First-principles data

Formula, Space group, Functional, Remark, Electronic thermal conductivity LσT at 300 K (Wiedemann–Franz) [W m-1 K-1], Debye-averaged speed of sound [km s⁻¹], Maximum sound velocity over all directions [km s⁻¹], Minimum sound velocity over all directions [km s⁻¹], Longitudinal acoustic impedance of the polycrystalline aggregate [MRayl], "κ_min (Cahill, 300 K) [W m-1 K-1]"
ScO (scandium monoxide), "Pmmn, orthorhombic", DFT (r2SCAN), "metallic, and in good metals electrons carry most of the heat", 18.00, 4.56, 8.34, 3.35, 27.4, 1.19
Nb3Sb, "Pm-3n, cubic", DFT (r2SCAN), "metallic, and in good metals electrons carry most of the heat", 11.00, 3.45, 6.05, 2.84, 51.7, 0.85
La2O, "P4/mmm, tetragonal", DFT (r2SCAN), "metallic, and in good metals electrons carry most of the heat", 13.00, 2.26, 4.20, 1.77, 28.2, 0.53